Simulation summary

Sc₇As₃ (space group P6₃mc) by r2SCAN → magnetisation 0.063 T, spin polarisation at Fermi level -29 %